Q: What does MACE-MPA-0 (machine-learned potential) give for hexagonal tungsten molybdenum nitride W$_4$MoN$_5$ (P$\bar{6}$m2) (ε_[0001] = +1%, uniaxial)?
A: The total energy per atom referenced to zero strain is 2.552 meV/atom and the σ (uniaxial, tension positive) is 8.258 GPa.

Q: What does MACE-MPA-0 (machine-learned potential) give for trigonal Cu$_2$SSe (P3m1) ([0001] axis strained by +1.5%, remaining dimensions unchanged)?
A: The total energy per atom referenced to zero strain is 1.625 meV/atom and the σ (uniaxial, tension positive) is 1.823 GPa.

Q: What does MACE-MPA-0 (machine-learned potential) give for rhombohedral GeSi$_3$ (R3m) (biaxial ε$_∥$ = -1.2%, (0001) plane)?
A: The total energy per atom referenced to zero strain is 3.573 meV/atom and the average in-plane stress (σ$_{xx}$ + σ$_{yy}$)/2 (tensile > 0) is -2.306 GPa.

Q: What does PET-OMAD-S (machine-learned potential) give for Ti4CN3 (P4/mmm) (+2% uniaxial strain along [001])?
A: The total energy per atom referenced to zero strain is 5.732 meV/atom and the σ (uniaxial, tension positive) is 9.311 GPa.

Q: What does PET-MAD-S 1.6 (machine-learned potential) give for orthorhombic Ni$_4$GeSi (Pmn2$_1$) (ε_[010] = +1%, uniaxial)?
A: The total energy per atom referenced to zero strain is 0.326 meV/atom and the σ (uniaxial, tension positive) is 0.925 GPa.

Q: What does DFT (PBE) give for a 2D form of Sb$_4$S$_3$Se$_3$ (isotropic in-plane strain of +1%)?
A: The total energy per atom referenced to zero strain is 0.568 meV/atom and the mean normal membrane stress (tension positive) is 0.378 N/m.

Task: estimate the DFT (PBE) result for Mg2Cd2HgSe5 (P3m1) (+3% biaxial strain in the (11-20) plane, other dimensions held).
Answer: total energy per atom referenced to zero strain 14.52 meV/atom and average in-plane stress (σ$_{xx}$ + σ$_{yy}$)/2 (tensile > 0) 2.641 GPa

Task: estimate the PBE+D3(BJ) result for CdHgBr2I2 (P-4m2) (-1% uniaxial strain along [110]).
Answer: total energy per atom referenced to zero strain 0.085 meV/atom and σ (uniaxial, tension positive) -0.065 GPa

Q: What does SevenNet-l3i5 (machine-learned potential) give for a 2D form of iron sulfide FeS (uniaxial ΔL/L$_0$ = +0.75% along the in-plane direction orthogonal to a shortest lattice vector)?
A: The total energy per atom referenced to zero strain is 0.395 meV/atom and the uniaxial membrane stress (negative in compression) is 0.539 N/m.

Task: estimate the MEAM (force field) result for rhombohedral Fe-Pd compound FePd (R$\bar{3}$m) (biaxially strained by -3% in the (10$\bar{1}$0) plane, cell otherwise fixed).
Answer: total energy per atom referenced to zero strain 31.08 meV/atom and average in-plane stress (σ$_{xx}$ + σ$_{yy}$)/2 (tensile > 0) -13.21 GPa

Task: estimate the PET-OMAD-S (machine-learned potential) result for monoclinic yttrium niobium oxide YNbO$_4$ (P2$_1$/c) (ε_[001] = -1.2%, uniaxial).
Answer: total energy per atom referenced to zero strain 0.773 meV/atom and σ (uniaxial, tension positive) -1.587 GPa

Q: What does MACE-MPA-0 (machine-learned potential) give for orthorhombic Sc-Fe-In-Al compound Sc$_4$Fe$_2$InAl (Pmmm) (biaxial ε$_∥$ = -2.4%, (010) plane)?
A: The total energy per atom referenced to zero strain is 10.93 meV/atom and the average in-plane stress (σ$_{xx}$ + σ$_{yy}$)/2 (tensile > 0) is -4.063 GPa.